DFT results

DFT-HSE06 run on interstitial H in amorphous In-Ga oxide (In:Ga = 1:2) (remark: a learned potential made the glass; not checked against measurements; in r2SCAN it would probably ionise first at some sites; a larger cell would probably lower r2SCAN's barrier at most sites) finished: standard deviation over sites of the lowest single-hop barrier, charge -1, from H on metal to a hydroxyl = 0.48 eV
r2SCAN+rVV10 run on clean (111) surface of bixbyite In2O3, reaction In(OCH3)2* + CH3OH(g) → In(OCH3)3* + H* (on O) at a top In atom (originally bonded to 5 O), 1.78 nm² surface cell (remark: not checked against measurements; a state may be metastable) finished: ligand uptake energy (negative = exothermic) = -0.98 eV
r2SCAN with a full core hole run on am-InGaZnO4, O atom (neighbours Zn at 2.06 Å (which has 4 O), In at 2.08 Å (5 O), In at 2.16 Å (6 O), In at 2.41 Å (6 O)), defect-free quenched configuration #1, spectral broadening 1 eV, measured ZnO peak used as the energy calibration standard (remark: such values missed their lab check; a learned potential made the glass) finished: O K-edge absorption onset at a cross section of 0.25 Mb = 531.49 eV, center of gravity of the O K-edge absorption from 528 to 548 eV = 538.16 eV, O K-edge XANES peak energy (peak 1 of 2) = 533.3 eV, position of the 2nd of 2 oxygen K-edge absorption peaks = 538.6 eV
DFT-PBEsol run on ZrO2:Al (Pca2₁, 6.25% cation-site substitution, 1.56% of O sites vacant for charge balance), (001) film, +1% biaxial strain, Zr30Al2O63 SQS cell, homogeneous polarization switching via Pbcm with O crossing the cation planes (remark: the same calculation in r2SCAN+rVV10 missed its lab check; real films switch at far lower fields) finished: intrinsic coercive field for forward switching, from the steepest slope of the energy path = 16.7 MV/cm, ideal coercive field from the steepest point of the switching energy profile, backward = 13.4 MV/cm
B3LYP-D4/C-PCM run on SnO2 model cluster Sn(OH)3-OSn(OH)3 at the second transition state of its tin–oxygen bond scission by HF in aqueous medium, 4 further explicit waters, etchant at 1 mol/L, a path on which the metal first binds the new group; at this point: Sn-O breaks finished: Sn–O_LG distance (LG: leaving group) = 3.146 Å, magnitude of the imaginary wavenumber = 76 cm^-1
ωB97M-V//ωB97X-D3(BJ) run on gaseous HfPh(OMe)3, name: trimethoxo(phenyl)hafnium (remark: the ion is at best metastable) finished: Hf 5d contribution to the orbital occupied by the extra electron at the optimized anion geometry = 44 %, Hf 6s contribution to the orbital occupied by the extra electron at the optimized anion geometry = 28 %, C 2p contribution to the orbital occupied by the extra electron at the optimized anion geometry = 6 %, portion of the geometry-optimised anion's extra-electron orbital falling outside the shells occupied in the free atoms = 16 %, root-mean-square radius of the excess electron's orbital at the optimized anion geometry = 2.4 Å
r2SCAN with HSE06 band edges + a polaron self-interaction correction run on zinc blende aluminum arsenide, Al-site Na, under the most favourable growth conditions for the dopant, Δμ_Na = -0.92 eV and Δμ_Al = -1.14 eV relative to the elemental phases (remark: not checked against measurements) finished: formation energy in the -1 charge state with the Fermi level at the valence band maximum = 3.30 eV, formation energy for EF in the middle of the band gap = 2.26 eV
DFT-r2SCAN run on regular O site near the interface of a-Al2O3 deposited on bixbyite In2O3(001), 1.9 Å into the amorphous Al2O3 from interface 1, total charge +1, reaction: O-H → H on another O, sought towards the channel's middle (remark: one path at one site in one model; the reactants have a lower arrangement; not checked against measurements) finished: ETS − EIS = 0.21 eV
r2SCAN + Boltzmann transport with a constant relaxation time run on Ca1 Ge2 Ni2 in No. 139, r²SCAN geometry (remark: this method missed its lab check on Hall coefficients for a constant mean free path) finished: initial slope dρ_H/dB of the ordinary Hall resistivity for B ∥ a at 295 K (negative if electron-like) = 1.40 ×10⁻¹⁰ m³/C, initial slope dρ_H/dB of the ordinary Hall resistivity at 295 K for B ∥ c (negative if electron-like) = 0.505 ×10⁻¹⁰ m³/C, ordinary RH at 295 K (low-field limit, directional average, negative if electron-like) = 1.10 ×10⁻¹⁰ m³/C
PBE0-D3(BJ) run on gas-phase reaction GeCl3(OiPr) → GeCl3 + OiPr finished: Ge-O bond length to the leaving ligand in the reactant = 1.731 Å, total bond order to the leaving ligand (Wiberg-Mayer analysis) = 0.82, relaxed force constant of the bond that breaks = 446 N/m, Bader fragment charge of the leaving ligand before dissociation = -0.56 e, electronic bond dissociation energy without fragment relaxation = 364 kJ mol⁻¹
DFT-r2SCAN run on quartz (silicon dioxide) in No. 154, Si-site Al paired with interstitial Na, q = 0, point group C1 finished: mean separation of the defect's aluminum atom from 4 neighbouring oxygen atoms = 1.737 Å, total magnetic moment (spin contribution) = 0 Bohr magnetons
PBEsol ΔSCF on r2SCAN+rVV10 geometries run on pristine AlN (10-10) facet, surface Al atom (bonded to H and 3 N; 0.1 Å above the adsorbate-free surface's top heavy atom) beside reacted SiH4 (split into SiH3 (on N) and H (on Al)), adsorption density 1.08 nm⁻² (remark: its lab check passed, but had no case like this; other products may be lower) finished: Al 2p3/2 binding energy shift relative to the substrate peak = 0.47 eV
r2SCAN on HSE06 geometries run on monoclinic ZrO2 in P21/c, interstitial N, charge -2, spin 1/2, about C1 symmetry, nucleus: O with 3 Zr at 2.04 to 2.15 Å, 2.51 Å from the atom with the most spin (remark: this charge is never the stable one; the sign means little, as η is near 1) finished: ¹⁷O quadrupolar coupling constant CQ = -0.95 MHz
r2SCAN + defect scattering theory run on Al3Zr (zirconium trialuminide) in No. 139, off-center H_Al, Al 4c site, D0_23 structure (remark: not checked against measurements) finished: direction-averaged residual resistivity per atomic percent in the dilute limit = 13.3 μΩ cm per at.%, Δρ0,a/c in the dilute limit = 7.81 μΩ cm per at.%, out-of-plane (c-axis) residual resistivity per at.%, dilute limit = 24.2 μΩ cm per at.%
r2SCAN-D4//ωB97X-D3(BJ) run on gas-phase dissociative ionization e⁻ + YH(OMe)2 → Y(OMe)2⁺ + H + 2 e⁻ (remark: not checked against measurements) finished: 0 K thermochemical threshold energy = 8.22 eV
DFT-r2SCAN run on amorphous oxide of In and Ga in the atomic ratio 1:1, O atom (bonded to 1 In and 2 Ga; to 2 In and 2 Ga without the defect; 2.56 Å from the defect) at interstitial H (charge -1; as H on metal; nearest metals Ga at 1.7 Å, In at 2.0 Å, In at 2.7 Å, Ga at 3.0 Å and In at 3.6 Å) (remark: such values missed their lab check; a learned potential made the glass; usually not the lowest form at this charge) finished: ¹⁷O C_Q = 5.38 MHz, quadrupolar asymmetry parameter ηQ = 0.42
r2SCAN+rVV10 run on one Ta atom on freestanding single-layer h-BN with an isolated N monovacancy, at the top of the penetration barrier finished: atom height above the monolayer mid-plane = 1.03 Å, q_Bader(Ta) = 1.53 e, Hirshfeld spin moment of Ta = 0.60 Bohr magnetons, total spin moment M_tot = 0 Bohr magnetons, r_min(Ta–N) = 2.00 Å, r_min(Ta–B) = 2.13 Å
PBEsol on r2SCAN+rVV10 geometries run on TiO2 crystallized in the anatase phase, (001) film strained 50% of the way to the lattice of CaRuO3, space group I41/amd, the ideal anatase cell's axes a ≤ b (remark: not checked against measurements) finished: average titanium Born charge along a = 6.55 e, mean Born effective charge Z*bb of Ti = 6.55 e, mean Ti Born charge Z* parallel to the c axis = 5.77 e, average oxygen Born charge along a = -3.27 e, mean Born effective charge Z*bb of O = -3.27 e, mean O Born charge Z* parallel to the c axis = -2.89 e
PBEsol + Boltzmann transport with a constant mean free path run on Chevrel-type CdMo6S8, r²SCAN geometry (remark: not checked against measurements) finished: orbital contribution to the transverse MR ratio (3-axis avg., B·λ = 100 T·nm) = 1.5 %, orbital contribution to the transverse MR ratio (3-axis avg., B·λ = 1000 T·nm) = 36 %, longitudinal orbital MR ratio [ρ(B) − ρ(0)]/ρ(0) at Bℓ = 100 T nm, three-axis mean = 1.0 %, longitudinal orbital MR ratio [ρ(B) − ρ(0)]/ρ(0) at Bℓ = 1000 T nm, three-axis mean = 23 %
LAK run on Mo3 N1 Pt2 in No. 213, r²SCAN geometry finished: ballistic conductance per unit area across the (001) plane = 0.105 ×10¹⁵ S/m², ballistic conductance per unit area across the (110) plane = 0.101 ×10¹⁵ S/m², ballistic conductance per unit area across the (111) plane = 0.103 ×10¹⁵ S/m²
harmonic transition-state theory on rev-vdW-DF2 run on surface reaction MoOBr3_ads → MoBr3_ads + O_ads on tetragonal MoSi2(110) terminated by both Mo and Si atoms (remark: this method missed its lab check on barriers; no saddle, as the path falls straight to the products) finished: log10 of the forward rate constant in s⁻¹ at 200 °C = 4.0, log10 of the forward rate constant in s⁻¹ at 300 °C = 5.5, log10 of the forward rate constant in s⁻¹ at 400 °C = 6.6, base-10 logarithm of the per-site reverse rate constant in s⁻¹ at 300 °C and unit coverages = 8.2
RPBE on rescaled PBEsol geometries run on Rh in Fm-3m, step along [011] on the (100) surface, unreconstructed, one layer high (remark: the same calculation in r2SCAN+rVV10 missed its lab check) finished: isolated-ledge energy per unit length extrapolated from vicinal surfaces with 4.0–14.7 Å wide terraces = 58.7 meV/Å
DD-PBE0 run on fluorine-on-oxygen substitutional defect in amorphous indium-gallium-zinc oxide (In:Ga:Zn molar ratio of 2:1:3), at an O site with original Zn–O bonds of 1.98 and 2.08 Å and In–O bonds of 2.17 and 2.22 Å (remark: a learned potential made the glass; not checked against measurements; one site in one model) finished: (+/-) level's depth below the conduction band minimum = -0.86 eV
PBEsol on r2SCAN+rVV10 geometries run on rutile TiO2 with 5 Zr for Ti in 8 formula units, one quasi-random cell, stress-free, space group Imm2, the ideal rutile cell's axes a ≤ b (remark: not checked against measurements) finished: average titanium Born charge along a = 5.38 e, mean Born effective charge Z*bb of Ti = 5.38 e, mean Ti Born charge Z* parallel to the c axis = 6.73 e, average zirconium Born charge along a = 5.73 e, mean Born effective charge Z*bb of Zr = 5.73 e, mean Zr Born charge Z* parallel to the c axis = 6.76 e
ωB97X-D3(BJ) run on gaseous pyrrolidine⁺, doublet, cation of: pyrrolidine finished: zero-point vibrational energy (ZPVE) = 3.505 eV
rev-vdW-DF2 run on solid phase of In2I6, molecular crystal, space group P21/c, Z = 2 in the primitive cell, hypothetical structure based on the Ga analogue (remark: the real compound may be bridged, and far less volatile) finished: volumetric mass density = 4.798 g cm⁻³, unique-axis cell parameter = 6.026 Å, frequency of the lowest optical mode at the Γ point = 20 cm^-1
transition-state theory on rev-vdW-DF2 run on a single Cu adatom on bare β-Mo2N(001) (remark: the same calculation in r2SCAN+rVV10 missed its lab check on barriers) finished: site-to-site jump frequency per path along the easiest direction at 25 °C = 0.00012 s⁻¹, site-to-site jump frequency per path along the easiest direction at 100 °C = 0.31 s⁻¹, site-to-site jump frequency per path along the easiest direction at 250 °C = 2400 s⁻¹, site-to-site jump frequency per path along the easiest direction at 400 °C = 340000 s⁻¹
r2SCAN ΔSCF run on amorphous oxide with a metal composition of In:Ga:Zn = 5:1:3, O atom (neighbours In at 2.05 Å (which has 5 O), In at 2.10 Å (6 O), In at 2.12 Å (6 O)), quenched structure 3, no defects (remark: not checked against measurements; a learned potential made the glass) finished: O 1s binding energy relative to the average for oxygen in the defect-free film = -0.56 eV
DFT-r2SCAN run on monoclinic hafnia in No. 14, Hf-site Bi, defect charge of -1 finished: average Bader charge of 2 O atoms 2.2 Å from the defect center = -1.28 e, net atomic charge from Bader analysis for one O atom 2.3 Å from the center of the defect = -1.28 e, average Bader charge of 3 O atoms 2.4 Å from the defect center = -1.33 e, net atomic charge from Bader analysis for one O atom 2.5 Å from the center of the defect = -1.34 e, net atomic charge from Bader analysis for one Hf atom 3.3 Å from the center of the defect = 2.63 e, average Bader charge of 5 Hf atoms 3.5 Å from the defect center = 2.65 e
r2SCAN-D4//ωB97X-D3(BJ) run on gas-phase ion-pair formation e⁻ + Sn(NEtMe) → Sn⁻ + NEtMe⁺ (rearranged) + e⁻ (remark: not checked against measurements) finished: 0 K thermochemical threshold energy = 6.41 eV
rev-vdW-DF2 run on WOCl4 in I4 (remark: not checked against measurements; has imaginary modes) finished: E_f (from solid W and O₂ gas and Cl₂ gas) = -1.36 eV atom⁻¹
transition-state theory on r2SCAN+rVV10 run on pristine Cu(111), bis(ethylcyclopentadienyl)ruthenium adsorbed on a full inhibitor layer of methanethiol (bound by MeSH → CH3S* + ½ H2; 6.1 per nm²), 1.48 nm² supercell (remark: not checked against measurements; with estimated vibrations) finished: Ea(molecular desorption, 250 °C) in the Arrhenius rate law = 0.64 eV, log10 of the prefactor of molecular desorption in s⁻¹ at 250 °C = 18.2, common logarithm of k_des in s⁻¹ for the molecularly adsorbed species leaving intact at 150 °C = 10.6, common logarithm of k_des in s⁻¹ for the molecularly adsorbed species leaving intact at 250 °C = 12.1, common logarithm of k_des in s⁻¹ for the molecularly adsorbed species leaving intact at 350 °C = 13.0